rev-vdW-DF2 gives Sn4S2Se5Te [P3m1] a N(E) within ~0.4 eV of E_F of 0.207 states/eV per atom.
AM05 predicts that AlB2-type MgB2 [P6/mmm] has a N(E) within ~0.4 eV of E_F of 0.230 states/eV per atom.
TM gives tetragonal MgCdTe2 [P4/mmm] a N(E) within ~0.4 eV of E_F of 0.315 states/eV per atom.
r2SCAN+rVV10 gives orthorhombic HfWSi [Pnma] a N(E) within ~0.4 eV of E_F of 0.369 states/eV per atom.
r²SCAN gives monoclinic Pd6SeS [C2/m] (superlattice with a 2 + 2 repeat) a N(E) within ~0.4 eV of E_F of 0.504 states/eV per atom.
HSE06 predicts that tetragonal Zn2SeS [P4/nmm] (superlattice with a 4 + 4 repeat) has a N(E) within ~0.4 eV of E_F of 0.103 states/eV per atom.
HSE06 gives CuNiZn2Ge [P2/m] (1 + 1 superlattice) a N(E) within ~0.4 eV of E_F of 0.213 states/eV per atom.
r²SCAN predicts that ZrGaSn2 [I4/mmm] has a N(E) within ~0.4 eV of E_F of 0.610 states/eV per atom.
AM05 gives TaNbAu8Ag2 [P4/mmm] (1 + 1 superlattice) a N(E) within ~0.4 eV of E_F of 0.477 states/eV per atom.
AM05 predicts that Ti4SnSb [P-6m2] (1 + 1 superlattice) has a N(E) within ~0.4 eV of E_F of 1.090 states/eV per atom.
MS0 gives Ti2Cu3Ag3 [Pmm2] (1 + 1 superlattice) a N(E) within ~0.4 eV of E_F of 0.589 states/eV per atom.
HSE06 gives cubic LiAu2 [Fd-3m] a N(E) within ~0.4 eV of E_F of 0.219 states/eV per atom.
HSE06 predicts that SrNi2Ge [R-3m] has a N(E) within ~0.4 eV of E_F of 0.440 states/eV per atom.
PBEsol gives Sc2AgMg [Cmcm] a N(E) within ~0.4 eV of E_F of 0.971 states/eV per atom.
PBEsol predicts that CrB-type VB has a N(E) within ~0.4 eV of E_F of 0.326 states/eV per atom.
PBEsol gives fluorite-type NiSi2 a N(E) within ~0.4 eV of E_F of 0.296 states/eV per atom, an arithmetic mean of the Voigt and Reuss shear moduli of 52.63 GPa, a VRH Young's modulus of 142.2 GPa, an elastic modulus C11 of 199.6 GPa, an elastic modulus C12 of 138.9 GPa and an elastic modulus C44 of 76.10 GPa.
SG4 gives tetragonal Nb2NiRu [P4/mmm] (superlattice with a 1 + 1 repeat) a N(E) within ~0.4 eV of E_F of 0.933 states/eV per atom.
PBEsol gives orthorhombic TaCoCu2 [Pmmn] a N(E) within ~0.4 eV of E_F of 0.511 states/eV per atom.
BLYP predicts that monoclinic IrGaSi [P2/m] (superlattice with a 1 + 1 repeat) has a N(E) within ~0.4 eV of E_F of 0.330 states/eV per atom.
LDA predicts that rhombohedral Ca4Zn2Al [R-3m] has a N(E) within ~0.4 eV of E_F of 0.695 states/eV per atom.
r²SCAN gives orthorhombic ZrRhPdAg [Pmmm] a N(E) within ~0.4 eV of E_F of 0.308 states/eV per atom.
AM05 gives tetragonal Fe2Pt3Ni [P4/mmm] a N(E) within ~0.4 eV of E_F of 1.155 states/eV per atom, a spin polarization near the Fermi level of -30.76 % and a maximum local spin moment of 2.919 Bohr magnetons.
r2SCAN+rVV10 predicts that rhombohedral Mg2PtCu3 [R-3m] has a N(E) within ~0.4 eV of E_F of 0.282 states/eV per atom.
PBEsol gives tetragonal CuAl2Ru2 [P4/m] (superlattice with a 1 + 1 repeat) a N(E) within ~0.4 eV of E_F of 0.639 states/eV per atom.
r2SCAN-L gives Ni5CuSb2 [R-3m] a N(E) within ~0.4 eV of E_F of 0.605 states/eV per atom.
r²SCAN predicts that tetragonal Sc2Rh4Ni2BC [P4/mmm] (superlattice with a 1 + 1 repeat) (remark: doubtful: the average over energy may be far from the value at the Fermi level itself, and can even change the other way) has a N(E) within ~0.4 eV of E_F of 0.462 states/eV per atom.
rVV10 gives MgZrNi4 [F-43m] a N(E) within ~0.4 eV of E_F of 0.771 states/eV per atom, an arithmetic mean of the Voigt and Reuss shear moduli of 69.35 GPa, a VRH Young's modulus of 180.4 GPa, an elastic modulus C11 of 220.4 GPa, an elastic modulus C12 of 115.7 GPa and an elastic modulus C44 of 83.70 GPa.
rMS-RPBEl gives Cu4NiAg [Amm2] a N(E) within ~0.4 eV of E_F of 0.455 states/eV per atom.
r²SCAN predicts that triclinic FePtCo2Mn4Pd4 [P1] (superlattice with a 2 + 2 repeat) (remark: not the ground state) has a N(E) within ~0.4 eV of E_F of 0.564 states/eV per atom, a spin polarization near the Fermi level of -50.07 % and a maximum local spin moment of 4.075 Bohr magnetons.
HSE06 gives orthorhombic BaEuZn4Si3Ge [Amm2] (superlattice with a 1 + 1 repeat) (remark: doubtful) a N(E) within ~0.4 eV of E_F of 0.157 states/eV per atom.
LAK predicts that monoclinic Hf2Zr2CN2 [P2] (superlattice with a 2 + 2 repeat) has a N(E) within ~0.4 eV of E_F of 0.463 states/eV per atom.
LDA gives tetragonal Co6AlGa [P4/nmm] (superlattice with a 2 + 2 repeat) a N(E) within ~0.4 eV of E_F of 1.451 states/eV per atom, a spin polarization near the Fermi level of -47.03 % and a maximum local spin moment of 1.438 Bohr magnetons.